Computed values

Task: estimate the r2SCAN+rVV10 result for a free-standing (001) slab of monoclinic (P21/c) ZrO2 with 2 cation layers (H2O adsorbed on both faces, 2 per 27 Å² on each) (remark: not checked against measurements; sensitive to the arrangement of H; the k-mesh can miss a band edge).
Answer: average bulk-based EA of the two surfaces 2.24 eV

Q: What does one-shot HSE06 on r2SCAN+rVV10 orbitals and geometries give for a free-standing (100) film of 3 cation layers cut from anatase (I41/amd) TiO2 (bare) (remark: not checked against measurements; it may have no barrier to the lower form; one-shot gaps come out too wide in this compound; only metastable; the k-mesh can miss a band edge)?
A: The electron affinity referenced to the mean vacuum level of the two surfaces is 3.73 eV and the computed band gap (counting any surface states) is 4.24 eV.

Task: estimate the HSE06 on r2SCAN+rVV10 geometries result for a substrate-free HfO2 film with a thickness of 6 cation layers, cut parallel to the (100) plane of the polar Pca21 crystal (2 × 1 surface unit cell, both faces bare, polar direction [001]) (remark: not checked against measurements; the k-mesh can miss a band edge).
Answer: average bulk-based EA of the two surfaces 2.64 eV

Q: What does HSE06 on r2SCAN+rVV10 geometries give for a free-standing (010) slab of monoclinic (P21/c) Hf0.5Zr0.5O2 with 6 cation layers (Hf and Zr ordered on alternate planes, 2 peroxide-forming O added to each side of the 27 Å² slab cell) (remark: not checked against measurements; the k-mesh can miss a band edge)?
A: The average bulk-based EA of the two surfaces is 3.62 eV.

Task: estimate the one-shot HSE06 on r2SCAN+rVV10 orbitals and geometries result for a freestanding (001)-oriented film of θ-phase Al2O3 (C2/m, 3 cation layers thick) (indexed with a = 11.8 Å, b = 2.9 Å, c = 5.6 Å, no adsorbates) (remark: not checked against measurements; the k-mesh can miss a band edge).
Answer: electron affinity Eea of the termination with the higher vacuum energy, using the bulk conduction band edge 2.64 eV and χ (bulk CBM, lower-E_vac side) 1.99 eV